First-principles data

crystal & symmetry & method & result \\
\hline
CmCl3 & P63/m & r2SCAN meta-GGA & ρ 5.83 g/cm³; signed distance to the hull of all other phases (positive above) -313 meV per atom; cohesive energy of the solid 4.47 eV per atom \\
Zr2CuAl & Fm-3m & DFT (PBE) & ρ 6.11 g/cm³; signed distance to the hull of all other phases (positive above) 83 meV per atom; cohesive energy of the solid 5.10 eV per atom; DOS at E_F 0.27 per eV per atom \\
Ni3Sb & I4/mmm & r2SCAN meta-GGA & ρ 9.85 g/cm³; signed distance to the hull of all other phases (positive above) 42 meV per atom; cohesive energy of the solid 4.21 eV per atom; DOS at E_F 0.78 per eV per atom \\
Sn4Sb3 & Cmmm & r²SCAN+rVV10 & ρ 6.99 g/cm³; signed distance to the hull of all other phases (positive above) 44 meV per atom; cohesive energy of the solid 3.15 eV per atom; DOS at E_F 0.49 per eV per atom \\